At the RPBE + transition-state theory with a kT/h prefactor level, a regular Hf-O bond near the interface of HfO2 on GaAs(110) (1.8 Å into the amorphous HfO2 from interface 1, the upper (110) face of GaAs against HfO2, total charge 0, reaction: Hf-O + H2 → Hf-H + H-O) (remark: one path at one site in one model; the reactants have a lower arrangement; not checked against measurements) shows a decadic logarithm of the forward rate constant in 1/s, corrected for zero-point energy, at 125 °C of 1.3 and a decadic logarithm of the forward rate constant in 1/s, corrected for zero-point energy, at 400 °C of 6.3. At the RPBE + transition-state theory with a kT/h prefactor level, a germanium dangling bond back-bonded to three oxygen atoms near the interface of GeO₂ with Ge(001) (3.7 Å into the amorphous GeO2 from interface 2, total charge 0, reaction: Ge• + H2O → Ge-OH + H) (remark: one path at one site in one model; the released atom ends up bonded, not free; the reactants have a lower arrangement; not checked against measurements) shows a decadic logarithm of the forward rate constant in 1/s, corrected for zero-point energy, at 125 °C of -6.2 and a decadic logarithm of the forward rate constant in 1/s, corrected for zero-point energy, at 400 °C of 1.8. At the RPBE + transition-state theory with a kT/h prefactor level, an O vacancy near the interface of La-doped HfO2/SiO2 on Si(001) (1.0 Å into the amorphous HfO2 from interface 2, the first interface of SiO2 with HfO2, total charge 0, reaction: the O vacancy + H2 → 2 H on its cations) (remark: one path at one site in one model; not checked against measurements) shows a decadic logarithm of the forward rate constant in 1/s, corrected for zero-point energy, at 125 °C of 8.0, a decadic logarithm of the forward rate constant in 1/s, corrected for zero-point energy, at 400 °C of 10.2, a log10(k_rev/s⁻¹) with zero-point energy correction at 125 °C of 1.6 and a log10(k_rev/s⁻¹) with zero-point energy correction at 400 °C of 6.4. According to HISS + transition-state theory with a kT/h prefactor, non-defect Si-O bond near the interface of a-SiO₂ covered by a-HfO₂ (1.3 Å into the amorphous SiO2 from interface 1, total charge 0, reaction: among the atoms of Si-O + HCl, a step that breaks Cl-H and forms O-H and Si-Cl) (remark: one path at one site in one model; a more direct path may be much lower; more than one step, with one saddle converged; not checked against measurements) has a decadic logarithm of the forward rate constant in 1/s, corrected for zero-point energy, at 125 °C of -22.3 and a decadic logarithm of the forward rate constant in 1/s, corrected for zero-point energy, at 400 °C of -7.7. At the HISS + transition-state theory with a kT/h prefactor level, a regular Si-O bond near the interface of SiO2 on Si0.75Ge0.25(001) strained to Si (0.8 Å into the amorphous SiO2 from interface 1, total charge 0, reaction: Si-O + H2O → Si-OH + H-O) (remark: one path at one site in one model; the bonds that change differ from those named; not checked against measurements) shows a decadic logarithm of the forward rate constant in 1/s, corrected for zero-point energy, at 125 °C of -13.7, a decadic logarithm of the forward rate constant in 1/s, corrected for zero-point energy, at 400 °C of -2.6, a log10(k_rev/s⁻¹) with zero-point energy correction at 125 °C of 7.3 and a log10(k_rev/s⁻¹) with zero-point energy correction at 400 °C of 9.9. At the RPBE + transition-state theory with a kT/h prefactor level, a Ga dangling bond (backed by three N) near the interface of SiO2 on the polar faces of GaN (0.7 Å into the GaN from interface 1, the Ga face, (0001), of GaN against SiO2, total charge 0, reaction: among the atoms of Ga-H + H′2, a step that breaks Ga-O, Ga-H and H-H and forms Ga-H and H-H) (remark: one path at one site in one model; a more direct path may be much lower; not checked against measurements) shows a decadic logarithm of the forward rate constant in 1/s, corrected for zero-point energy, at 125 °C of 1.6 and a decadic logarithm of the forward rate constant in 1/s, corrected for zero-point energy, at 400 °C of 6.4. According to HSE06 + transition-state theory with a kT/h prefactor, near-interfacial oxygen vacancy in the SiO₂/Si(110) system (5.0 Å into the amorphous SiO2 from interface 1, total charge 0, reaction: Si-Si + a free H atom → Si• + H-Si, or a bridge of H) (remark: one path at one site in one model; not checked against measurements) has a decadic logarithm of the forward rate constant in 1/s, corrected for zero-point energy, at 125 °C of -2.8, a decadic logarithm of the forward rate constant in 1/s, corrected for zero-point energy, at 400 °C of 3.8, a log10(k_rev/s⁻¹) with zero-point energy correction at 125 °C of -19.0 and a log10(k_rev/s⁻¹) with zero-point energy correction at 400 °C of -5.7. According to r2SCAN+rVV10 + transition-state theory with a kT/h prefactor, a regular C-O bond near the interface of SiO2 on 4H-SiC(1-100) (0.4 Å into the amorphous SiO2 from interface 1, total charge 0, reaction: C-O + H2O → C-OH + H-O) (remark: one path at one site in one model; may include a change elsewhere in the stack; the reactants have a lower arrangement; not checked against measurements) has a decadic logarithm of the forward rate constant in 1/s, corrected for zero-point energy, at 125 °C of -9.7 and a decadic logarithm of the forward rate constant in 1/s, corrected for zero-point energy, at 400 °C of -0.3.